Calculated properties

According to HSE06, Al on Si's site next to O on C's site in 4H-SiC (P63mc) (4H polytype, charge 0, spin 1/2, on the hexagonal site of C and the quasi-cubic site of Si, about C1 symmetry, nucleus: Si with 4 C at 1.87 to 1.89 Å, 2.9 Å from the atom with the most spin, the highest in isotropic coupling's size of 3 such) has a spin-up minus spin-down electron count in the atom's Voronoi cell of 0.029 electrons, a N$_{s}$↑ − N$_{s}$↓ in the atom's PAW sphere of 0.004 electrons, an integrated p spin density inside the atomic PAW sphere of 0.004 electrons and a N$_{d}$↑ − N$_{d}$↓ in the atom's PAW sphere of 0.007 electrons. According to HSE06, a defect pair of a La-on-Hf substitution and a F-on-O substitution in baddeleyite-type hafnium dioxide (charge -1, spin 1/2, on the O site with 3 Hf at a mean 2.08 Å, about C1 symmetry, nucleus: F with 2 Hf at 2.12 to 2.20 Å, 1 La at 2.34 Å and 1 O at 2.42 Å, part of the defect, 2.12 Å from the atom with the most spin) (remark: this charge is never the stable one) has a spin-up minus spin-down electron count in the atom's Voronoi cell of 0.011 electrons and an integrated p spin density inside the atomic PAW sphere of 0.001 electrons.